compound, symmetry, case, method, shortest Sc–Sc distance [Å], minimum Sc–Al nearest-neighbor distance [Å], shortest Al–Al distance [Å]
ScAl3, Pm-3m, "anti-site disordering, chemical long-range order 0.74 on a scale from 0 for random to 1 for ordered", DFT (PBEsol), 2.86, 2.79, 2.71